DFT results

DFT (PBE) run on PtPdAuIn in Pmm2, (110) surface, 4.8 Å film finished: average DOS within approximately ±0.2 eV of the Fermi level = 0.368 states/eV per atom
DFT (PBEsol) run on In2AlGaS3Se in Pm finished: density = 4.741 g/cm3, mean NN distance = 2.443 Å, lattice constant a = 4.460 Å, cell parameter along the b axis = 3.817 Å, length of lattice vector c = 10.32 Å, conventional-cell β = 90.16 deg
HSE06@PBE run on ordered SnS0.5Se0.5 in Pmc21, no. 26, freestanding sheet, 2-layer-thick film finished: calculated lowest direct band-gap energy E_dir = 1.552 eV
DFT (PBE) run on In6PNAs2Sb2 in P1, no. 1 finished: mean nearest-neighbour (NN) distance of nitrogen for a coordination number of 4 = 2.261 Å